[DFT (r2SCAN)] Zr3Pb2O8 (space group C2/m, no. 12), (010)-plane biaxial strain: +1%: energy relative to the unstrained cell = 0.996 meV/atom, mean in-plane stress, positive in tension = 1.226 GPa
[DFT (r2SCAN)] SiN2 (space group Pa-3), +1.2% uniaxial strain along [001]: energy relative to the unstrained cell = 2.177 meV/atom, uniaxial stress, positive in tension = 8.297 GPa
[DFT (r2SCAN)] SnGe2SiSe8 (space group P-4, no. 81), +1% equibiaxial strain in (100), other strain components zero: energy relative to the unstrained cell = 0.877 meV/atom, mean in-plane stress, positive in tension = 0.534 GPa
[MACE-MPA-0+D3(BJ) (machine-learned potential)] titanium trisulfide (space group P2_1/m, no. 11), shear strain of +3% between the [010] and [001] directions (remark: doubtful): energy relative to the unstrained cell = 1.266 meV/atom, shear stress = 0.795 GPa
[DFT (r2SCAN)] Pb4Sn2S3Se3 (space group Cm), -0.5% biaxial strain in the (100) plane: energy relative to the unstrained cell = 0.255 meV/atom, mean in-plane stress, positive in tension = -0.233 GPa
[DFT (PBEsol)] Al10Cu2MoW3 (space group P4/mmm, no. 123), +1% equibiaxial strain in (001), other strain components zero: energy relative to the unstrained cell = 3.551 meV/atom, mean in-plane stress, positive in tension = 3.958 GPa
[MACE-MPA-0 (machine-learned potential)] GdOH (space group R-3m, no. 166), +3% equibiaxial strain in (0001), other strain components zero: energy relative to the unstrained cell = 18.84 meV/atom, mean in-plane stress, positive in tension = 7.143 GPa
[PET-OMat-S (machine-learned potential)] Sn6Ag2AuPd (space group P2, no. 3), [100] axis strained by +1.6%, remaining dimensions unchanged (remark: doubtful: it relaxed to a cell whose proportions differ from the given one's by over 8%): energy relative to the unstrained cell = 1.273 meV/atom, uniaxial stress, positive in tension = 1.055 GPa
[MEAM (force field)] NiCo3 (space group I4/mmm, no. 139), [110] axis strained by +2%, remaining dimensions unchanged: energy relative to the unstrained cell = 4.468 meV/atom, uniaxial stress, positive in tension = 6.274 GPa
[DFT (r2SCAN)] Ga2AlCu4BS8 (space group C2, no. 5), -1.5% equibiaxial strain in (001), other strain components zero (remark: doubtful: two programs disagree under PBEsol): energy relative to the unstrained cell = 5.822 meV/atom
[WC] HfGeO4 (space group Cmmm), -3.6% biaxial strain in the (100) plane: energy relative to the unstrained cell = 50.78 meV/atom, mean in-plane stress, positive in tension = -21.97 GPa
[DFT (PBEsol)] magnesium hexafluorozirconate (space group P4/mmm, no. 123), (001)-plane biaxial strain: +0.8%: energy relative to the unstrained cell = 1.138 meV/atom, mean in-plane stress, positive in tension = 1.920 GPa